Q: What does DFT (PBEsol) give for Ge(101) surface [P4_2/mnm] (9.7 Å film, hydrogen-capped)?
A: The surface formation energy with respect to the bulk and H2 molecules is 0.263 J m-2.

Q: What does PET-MAD-S 1.6 (machine-learned potential) give for SnGe2(100) surface [C2/m] (9.0 Å film, hydrogen-capped)?
A: The surface formation energy with respect to the bulk and H2 molecules is 0.796 J m-2.